Computed values

r2SCAN on HSE06 geometries predicts that a pair made of a Mg-for-Zr substitution and a Ge-for-Zr substitution in monoclinic zirconium oxide (charge -1, spin 1/2, about C1 symmetry, nucleus: Zr with 7 O at 2.01 to 2.33 Å, 2.16 Å from the atom with the most spin) (remark: this charge is never the stable one) has a ⁹¹Zr quadrupole coupling constant CQ of -38.2 MHz and a site spin magnetisation (Voronoi-cell integration) of -0.016 electrons.